With DFT (PBEsol), we obtain for CuCaBaO₃ (100) [C2/m] (18.6 Å thick layer) (remark: doubtful) a workfunction of 2.1 eV. Calculations on neutral Oᵢ in IrSr₃N₃ [P6₃/m] (supercell of 28 atoms) with AM05 yield a density of states N(E) averaged over approximately EF ± 0.4 eV of 0.589 states/eV per atom. Calculations on neutral V_Ge (next to 2 Ge, 5 Pt and 1 W) in Pt₂WGe₃ [Pmc2₁] (supercell of 24 atoms) with HSE12 yield a density of states N(E) averaged over approximately EF ± 0.4 eV of 0.226 states/eV per atom. With HSE06 hybrid DFT, we obtain for Hf₃PTe₃ (010) [P2₁/m] (5.7 Å thick layer) a computed energy gap of 0.0 eV.